DFT results

Task: estimate the r2SCAN result for I migration by the interstitial mechanism in TiAlN2 (space group I41/amd) (at rest I takes a site of N and pushes that atom out, at the highest saddle for diffusion in three dimensions, I next to 4 N and 2 Al and 2 Ti, host Al displaced off the lattice sites).
Answer: lower I vibrational frequency ħω normal to the jump path in a rigid host lattice 27 meV and energy ħω of the higher of the two I modes transverse to the diffusion path (frozen lattice) 37 meV

Q: What does r2SCAN give for I diffusing interstitially in Al2Pt (space group No. 225) (at rest: I in a Pt site, Pt expelled, highest 3D-diffusion saddle, I neighbours 4 Pt, 4 Al, host Al off lattice sites)?
A: The lower I vibrational frequency ħω normal to the jump path in a rigid host lattice is 8 meV and the energy ħω of the higher of the two I modes transverse to the diffusion path (frozen lattice) is 22 meV.

Task: estimate the r2SCAN result for I trapped at a vacancy of Ru in RuAl (space group Pm-3m) (I next to 7 Ru and 7 Al, one Al atom moved from its own site to a site of Ru).
Answer: energy quantum of the softest of the three localised iodine vibrations with the host held fixed 24 meV, I vibrational energy ħω (middle of three modes, frozen host lattice) 25 meV and energy of the highest of the three local vibrational modes of I in a frozen host lattice 25 meV